{"compound": "tetragonal SnCdPb₂Te₄", "space_group": "P4mm", "system": "Sn_Pb× center (site 2 of 2), 32-atom cell, from the pure elements", "method": "HSE06", "remark": "doubtful: it includes the strain energy of another functional's geometry", "E_form [eV]": 0.37}
{"compound": "Al₃Nb₅", "system": "(101) thin film, about 11 Å thick, with Hf for the outermost Nb", "method": "LDA", "workfunction [eV]": 3.82}
{"compound": "orthorhombic SnNi₃", "space_group": "Pmmn", "method": "rMS-RPBEl", "density of states within about 0.4 eV of the Fermi energy [states/eV per atom]": 0.898}
{"compound": "hcp Al", "space_group": "P63/mmc", "system": "Li substituting for Al, 4.17% Li", "method": "r²SCAN", "length of lattice vector a [Å]": 2.813, "length of lattice vector c [Å]": 4.648, "mean distance between the dopant and its 12 nearest neighbours [Å]": 2.821, "relative change in volume per atom [%]": -0.142}
{"compound": "monoclinic Al₃In₂P₂As₃", "space_group": "C2", "system": "Pᵢ× center, 30-atom cell", "method": "HSE06", "calculated largest Eg near the Fermi energy [eV]": 0.781, "calculated HOMO-LUMO gap [eV]": 0.781, "total spin magnetic moment of the cell [Bohr magnetons]": 1, "largest local magnetic moment (spin contribution) [Bohr magnetons]": 0.292}
{"compound": "antifluorite Na₂Se", "space_group": "Fm3̄m", "system": "P_Se center, 1 in 8", "method": "LDA", "total spin magnetic moment of the cell [Bohr magnetons]": 1, "largest local magnetic moment (spin contribution) [Bohr magnetons]": 0.256}
{"compound": "rhombohedral TaBiBa₂O₆", "system": "Cl_O center, 1 in 24", "method": "r²SCAN", "length of lattice vector a [Å]": 6.156, "length of lattice vector c [Å]": 15.19, "d_avg (doped site to nearest atom) [Å]": 2.590, "relative change in volume per atom [%]": 5.671}
{"compound": "tetragonal BiPd₁₂Y₃", "space_group": "P4/mmm", "system": "Yᵢ× center, 32-atom cell, from the pure elements", "method": "mBEEF", "remark": "doubtful: it includes the strain energy of another functional's geometry", "E_form [eV]": 3.91}
{"compound": "Ca2AgGaSe4", "space_group": "I-42m", "method": "LDA", "calculated E_gap [eV]": 1.20}
{"compound": "tetragonal Cu₂Ni₃Co", "space_group": "P4mm", "method": "HSE06", "density of states within about 0.2 eV of the Fermi energy [states/eV per atom]": 0.320, "spin polarisation near the Fermi level [%]": -34.09}
{"compound": "tetragonal Cr₄Mo₃(110) slab", "space_group": "I4/mmm", "system": "10.5 Å film", "method": "r²SCAN", "surface energy σ [J/m^2]": 3.03}
{"compound": "triclinic Sn₃Ge₃Si₈", "space_group": "P1", "system": "Ge_Si× center (site 2 of 8), 42-atom cell", "method": "vdW-DF-cx", "density of states within about 0.4 eV of the Fermi energy [states/eV per atom]": 0.059}
{"compound": "monoclinic CrNa₂F₄(010) slab", "space_group": "P2₁/c", "system": "9.4 Å film", "method": "PBEsol+DMFT", "calculated E_gap [eV]": 4.50}
{"compound": "tetragonal Pt₄Rh₄Ti₃ScMg₄", "space_group": "P4̄2m", "method": "PET-OMAD-S (machine-learned potential)", "cell volume per atom [Å³ per atom]": 15.0}
{"compound": "tetragonal AlPt₄Mg₂Si₃", "space_group": "P4̄m2", "system": "v_Pt× center (site 1 of 3), 40-atom cell", "method": "LDA", "density of states within about 0.4 eV of the Fermi energy [states/eV per atom]": 0.419}
{"compound": "tetragonal Rh₂LaP₂", "space_group": "P4/nmm", "system": "v_La× center, 40-atom cell", "method": "SCAN", "density of states within about 0.4 eV of the Fermi energy [states/eV per atom]": 0.539}
{"compound": "trigonal Nb₃TeCl₇", "space_group": "P3̄m1", "system": "nanosheet, 2 layers", "method": "HISS", "remark": "doubtful: the result may have an error that comes from the set-up or the analysis", "average electron effective mass [mₑ]": 2.19}
{"compound": "trigonal AlGaInAs₃(112̄0) slab", "space_group": "P3m1", "system": "6.2 Å film", "method": "HSE06", "calculated E_gap [eV]": 1.00}
{"compound": "trigonal Cu₂Pt(101̄0) slab", "space_group": "P3̄m1", "system": "11.6 Å film", "method": "LDA", "remark": "doubtful: it includes the strain energy of another functional's geometry", "surface energy σ [J/m^2]": 2.38}
{"compound": "orthorhombic PdK₂Te₂", "space_group": "Immm", "method": "r²SCAN", "cell volume per atom [Å³ per atom]": 32.8}
{"compound": "MoCoNi2Si5", "space_group": "I-4m2", "system": "(100) surface, 7.5 Å film", "method": "HSE06", "density of states within about 0.2 eV of the Fermi energy [states/eV per atom]": 0.277}
{"compound": "tetragonal Ru₆Mn₂NbTa₃", "space_group": "I4mm", "method": "r²SCAN", "enthalpy of formation [eV/atom]": -0.41}
{"compound": "orthorhombic Cu₂PdSe₄", "space_group": "Imma", "system": "v_Pd× center, 28-atom cell", "method": "r2SCAN+SOC", "density of states within about 0.4 eV of the Fermi energy [states/eV per atom]": 0.519}
{"compound": "cubic RuCaBa₂O₆", "space_group": "Fm3̄m", "method": "r²SCAN", "remark": "not the ground state", "cell volume per atom [Å³ per atom]": 14.5}